Simulation summary

monoclinic HfO2 (P2_1/c), C incorporated on the O sublattice next to La incorporated on the Hf sublattice (C_O–La_Hf), O site with 4 Hf ligands, mean bond length 2.20 Å, net spin moment 0 μB when the charge is -1 and 1 μB when it is -2, metastable geometry at charge -1
functional: DD-r2SCAN
remark: a lower electronic state was found; the host also self-traps holes; such values missed their lab check
luminescence band width at 0 K for capture of a hole by the defect with charge -2: 0.47 eV

4H-SiC, Al incorporated on the Si sublattice next to a Si vacancy defect (Al_Si–Vac_Si), hk configuration on Si sites, total magnetic moment 2 μ_B for q = -1 and 3 μ_B for q = -2
functional: HISS
remark: the same atoms are lower as another defect; the spin is unsure; may be a broken-symmetry spin state; the pair isn't bound at some charges; such values missed their lab check
emission bandwidth at 0 K for electron capture by a center of charge -1: 0.33 eV
luminescence band width at 0 K for capture of a hole by the defect with charge -2: 0.34 eV

C (Fd-3m), Zn on C's site, net spin 1 μB at charge -1 and 0 μB at charge -2
functional: HSE
remark: such values missed their lab check
emission bandwidth at 0 K for electron capture by a center of charge -1: 0.23 eV
luminescence band width at 0 K for capture of a hole by the defect with charge -2: 0.22 eV

HfZrO4 (Pc), Au on Hf's site, net spin 1 μB at charge -4 and 0 μB at charge -5, in a metastable form at charge -4
functional: r²SCAN
remark: one charge is never the lowest (negative U); it has rearranged away from the named sites; an unsure charge correction; such values missed their lab check
emission bandwidth at 0 K for electron capture by a center of charge -4: 0.47 eV